Calculated properties

MFM capacitor at V = 0 (film: Pca21 Hf₀.₅Zr₀.₅O₂ (001), both electrodes: W (110)), single-domain ordered alloy film of 8 cation planes, atomically sharp contacts to bcc tungsten strained to match it, P with respect to cubic fluorite, 1/2 additional fluorine per outermost cation at the upper contact, polarized toward the lower contact | RPBE on r2SCAN+rVV10 geometries (remark: not checked against measurements) | Δ(E_CBM − EF) at the top interface relative to the stoichiometric termination: -0.17 eV